First-principles data

* Cu<sub>2</sub>NiTh (R-3m), (11-26)-oriented surface, ISPIN = 1: DFT (r2SCAN) surface energy 1.38 J/m2
* Ga<sub>2</sub>SiS<sub>2</sub> (R3m), (0001)-oriented surface: r2SCAN+D4 surface energy 0.12 J/m2
* CuScSi2O6 (C2/c), (100) surface: DFT (r2SCAN) surface energy 1.07 J/m2
* Sr<sub>8</sub>O<sub>9</sub> (C2/c), (111)-oriented surface: DFT (r2SCAN) surface energy 0.56 J/m2
* LiGaO2 (Fd-3m), (100) surface: DFT (r2SCAN) surface energy 0.90 J/m2
* Zr<sub>2</sub>LaN<sub>3</sub> (P-3m1), (10-13)-oriented surface: DFT (r2SCAN) surface energy 1.45 J/m2
* tetragonal SiS<sub>2</sub> (I-42d), (111)-oriented surface: DFT (r2SCAN) surface energy 0.70 J/m2
* PbLi<sub>2</sub>O<sub>2</sub> (P-1), (011)-oriented surface: DFT (r2SCAN) surface energy 0.36 J/m2